* Ca3Ag2Al (space group P4/mmm): revTPSS (remark: doubtful: it includes the strain energy of another functional's geometry) formation energy -0.2 eV/atom
* CsMg2Hg2As3 (space group Pmmm): PBEsol formation energy -0.4 eV/atom
* Sr2Ta2O7 (space group Cmcm): PBEsol formation energy -3.1 eV/atom
* wurtzite GeC: r2SCAN formation energy 0.3 eV/atom
* CaNi2GeSi (space group P4/nmm): HSE06 formation energy -0.6 eV/atom
* fluorite-type SiO2 (space group Fm-3m): vdW-DF2 formation energy -1.6 eV/atom; vs measured: SiO2 (phase not stated): formation enthalpy -910.9 kJ/mol (298.15 K, solid)
* Ba2BiVN4 (space group P4mm): rev-vdW-DF2 formation energy -0.5 eV/atom
* B6Bi (space group R-3m): optB88-vdW formation energy 0.2 eV/atom
* Pt4Al5Ge (space group Cmmm): rMS-RPBEl formation energy -0.7 eV/atom
* BaPbCu2Se2F2 (space group P4mm): r2SCAN (remark: doubtful: it includes the strain energy of another functional's geometry) formation energy -1.7 eV/atom
* Ta2Si (space group I4/mcm): RPA@r2SCAN formation energy -0.6 eV/atom; vs measured: formation enthalpy -0.434 eV/atom (298 K)
* Cs2KIrO6 (space group Fm-3m): r2SCAN formation energy -1.1 eV/atom